DFT results

Calculations on Al diffusion along the Σ3 (111)[1-10] symmetric tilt grain boundary in fcc Ir with RPBE (remark: the same calculation in r2SCAN missed its lab check) yield an activation enthalpy of diffusion in the [1-10] direction, including any defect formation enthalpy of 3.40 eV, an activation enthalpy of diffusion in the [11-2] direction, including any defect formation enthalpy of 3.40 eV, a change in diffusion activation energy from bulk to boundary (direction of lowest activation energy) of -0.45 eV and an activation energy in the easiest direction minus the bulk value, plus the segregation energy of -0.59 eV.
With r2SCAN meta-GGA, we obtain for hydrogen diffusion along the (10-13)[1-210] symmetric tilt grain boundary in hexagonal close-packed ruthenium (remark: this method missed its lab check) an activation enthalpy of diffusion in the [1-210] direction, including any defect formation enthalpy of 0.36 eV, an activation enthalpy of diffusion in the [30-3-2] direction, including any defect formation enthalpy of 0.91 eV, a change in diffusion activation energy from bulk to boundary (direction of lowest activation energy) of -0.16 eV and an activation energy in the easiest direction minus the bulk value, plus the segregation energy of -0.40 eV.
With RPBE, we obtain for molybdenum diffusion in the Rh lattice (remark: the same calculation in r2SCAN missed its lab check) a diffusion activation energy Q, including any defect formation of 3.69 eV.
Calculations on Hf diffusion along the Σ5 (210)[001] symmetric tilt grain boundary in fcc Cu with r2SCAN meta-GGA (remark: this method missed its lab check) yield an activation enthalpy of diffusion in the [001] direction, including any defect formation enthalpy of 1.67 eV, an activation enthalpy of diffusion in the [1-20] direction, including any defect formation enthalpy of 2.00 eV, a change in diffusion activation energy from bulk to boundary (direction of lowest activation energy) of 0.03 eV and an activation energy in the easiest direction minus the bulk value, plus the segregation energy of -1.19 eV.